Simulation summary

amorphous InGaZnO4 of low density (5.24 g/cm³), O atom (bonded to 2 Ga and 1 Zn; 2.80 Å from the defect) at an O vacancy holding one H (charge +1; as H on metal; the missing O was bonded to 2 In and 1 Ga; nearest metals Ga at 1.8 Å, In at 2.3 Å, In at 2.4 Å, Ga at 3.3 Å and In at 3.4 Å) / LAK on r2SCAN geometries (remark: such values missed their lab check; a learned potential made the glass) / ¹⁷O quadrupole coupling constant (C_Q) 4.98 MHz